First-principles data

We ran PBEsol on Al4Cu2Rh [Cmmm, No. 65] (-2% biaxial strain in the (001) plane) and found that its D(E) averaged from about 0.2 eV below to about 0.2 eV above E_F is 0.249 states/eV per atom and its mean in-plane stress (negative in compression) is -5.849 GPa.
When K4Au2PBi [Amm2, No. 38] (-1% uniaxial strain along [100]) is calculated with LMBJ, the average electron effective mass is 0.43 m0.
When Sn4Pt6Pd [P3m1, No. 156] is calculated with PET-OMat-S (machine-learned potential) (remark: without LO-TO splitting), the highest phonon wavenumber at q = 0 (without LO–TO splitting) is 201 1/cm.
We ran PBEsol on Y3Ru2Al [P4/mmm] and found that its lowest Γ-point phonon frequency excluding acoustic modes (imaginary reported as negative) is 75.91 1/cm.